Calculated properties

According to DFT (LDA), Zn₃Mg₅Cd₂Te₁₀ in No. 6 (remark: doubtful: it includes the strain energy of another functional's geometry) has an enthalpy of mixing ΔH_mix from the R3m end members CdZn₄Te₅ and CdMg₄Te₅ of 11.65 meV atom⁻¹. According to DFT (LDA), Cd2MgZn7Te10 in Pm (remark: doubtful: it includes the strain energy of another functional's geometry) has an enthalpy of mixing ΔH_mix from the R3m end members CdZn₄Te₅ and CdMg₄Te₅ of 5.851 meV atom⁻¹.